DFT results

Task: estimate the PBE result for Mn5Si3 (P63/mcm) (lattice parameters set to Nb5Si3 values).
Answer: magnetic moment 1.79 μB/atom

Task: estimate the r2SCAN result for B2 CoFe.
Answer: magnetic moment 2.38 μB/atom
In the lab, it shows a saturation moment per atom of 2.42 μB (ordered alloy).